Q: What does r²SCAN with half a core hole give for an O atom (neighbours Ga at 1.84 Å (which has 4 O), Ga at 1.89 Å (4 O), Ga at 1.90 Å (4 O)) in a-Ga-Zn-O (cation ratio Ga:Zn = 1:2) (pristine, quenched model 2, 1 eV broadening, energies calibrated against the measured ZnO peak) (remark: not checked against measurements; a learned potential made the glass)?
A: The X-ray absorption cross-section σ at O K-edge peak 1 of 2 is 0.98 Mb and the peak absorption cross section at the oxygen K edge (2nd peak out of 2) is 1.61 Mb.